Calculated properties

Calculations on the band of the Hf-O stretch of OH bonded to Hf (mixed with the bend of OH bonded to Hf; the lower in wavenumber of 2 such; one mode per cell) at the reacting site before the step Hf-O-H* + SiMe3(NMe2) → Hf-O-SiMe3* + HNMe2 (earlier: HfCl4 binds at O-H and loses Cl as HCl, then H2O replaces the grafted group's Cl with OH, releasing HCl (three times)) on α-cristobalite SiO2(101) with 4.9 single silanols per nm² (1.6 nm² cell) with rev-vdW-DF2 (remark: such values missed their lab check in r2SCAN+rVV10; less sure, as it couples to atoms that were held) yield a harmonic wavenumber of 610 cm-1.